First-principles data

1. Al2 Ga1 Mn1 in P42/mnm: LDA total magnetic moment per atom 0.2 μB per atom
2. Cl1 Sc1 Se1, neutral Cl-on-Se antisite (ClSe) in a sheet, 36-atom cell, from the pure elements: SevenNet-0 (machine-learned potential) defect formation energy -1.0 eV
3. Ag1 Ni1 Pt2 in P4/mmm: GGA-PBEsol lowest optical phonon frequency at Γ (imaginary shown as negative) 78.84 cm^-1
4. B2 Fe3 Zr1 in P6/mmm: RPA@PBEsol (remark: doubtful: it includes the strain energy of another functional's geometry) ΔEf -0.4 eV atom⁻¹
5. beta-tungsten diphosphide, (1 0 0) slab, 6.3 Å film: r2SCAN+SOC (remark: doubtful: it includes the strain energy of another functional's geometry) surface energy 2.5 J/m2
6. Ag2SiTe3 in P21/c: GGA-PBEsol electron band mass 0.50 m₀
7. Cu1 Ni3 Pd1 in Cmcm: r²SCAN density of states within about 0.4 eV of the Fermi energy 1.074 states/eV per atom, spin polarization near EF -73.84 %, highest phonon frequency at q = 0 for the cell used in the calculation 271.8 cm^-1, max. atomic spin moment ms 0.895 Bohr magnetons, mixing energy relative to Pd4Cu and Ni4Cu in the I4/mmm structure 49.95 meV/atom
8. Mg2Y2Cu in Ibam, (100) surface, 9.5 Å film: GGA-PBEsol calculated Eg 0.0 eV
9. Al1 Cu2 in P-3m1, (10-10) slab, 7.1 Å film: HISS (remark: doubtful: the cells may differ in a second way, such as a distortion that only some of them made, so their differences needn't come from the stated change) density of states within about 0.2 eV of the Fermi energy 0.235 states/eV per atom
10. Mn2 S4 Ti1 in C2/m, (1 1 0) slab, 9.4 Å film: PBEsol+DMFT largest screened d-shell local moment in the paramagnetic phase 3.816 Bohr magnetons, largest instantaneous d-shell magnetic moment 3.951 Bohr magnetons
11. Bi1 Ga1 In2 S6 in P21/m, (0 1 0) slab, 3.8 Å film: HSE IP 7.1 eV
12. Al2 Sc3 Zn9 in C2/m, neutral missing Al atom (VAl), 28-atom cell: HSE density of states within about 0.4 eV of the Fermi energy 0.385 states/eV per atom
13. Al1 Cu3 in P3m1, (11-20) slab, 6.6 Å film: EAM (force field) surface energy 1.4 J/m2
14. Nb2MoZn in P4/mmm, (110) surface, 6.9 Å film: HSE density of states within about 0.2 eV of the Fermi energy 0.669 states/eV per atom
15. Na2 O6 Te1 Zr1 in R-3, (11-20) slab, 5.5 Å film: OFR2 EA 3.2 eV
16. Al4 Fe7 Ga1 in P-3m1: GGA-PBEsol density of states within about 0.4 eV of the Fermi energy 0.824 states/eV per atom, spin polarization near EF -30.31 %, max. atomic spin moment ms 2.184 Bohr magnetons